Computed values

| formula | space group | functional | atomic volume [Å3/atom] |
|---|---|---|---|
| NiPdSb₄ | P2₁/c | r2SCAN+rVV10 | 21.5 |
| Co₂La₂B₃C | P1 | MACE-MPA-0 (machine-learned potential) | 14.3 |
| InCaClBr₂ | Cmcm | PET-OMAD-S (machine-learned potential) | 29.8 |
| Ta₂ZnCaN₂O₄ | I-42m | MACE-MPA-0+D3(BJ) (machine-learned potential) | 11.9 |
| Ga₂HgSe₂ | C2/m | DFT (PBEsol) | 26.3 |
| InSc₂Mg | C2/m | PET-MAD-S 1.6 (machine-learned potential) | 22.5 |
| La₄Sr₃BaN₄Se₄ | P1 | PET-OMat-S (machine-learned potential) | 28.4 |
| YCa₄Se₅ | I4/m | DFT (r2SCAN) | 25.4 |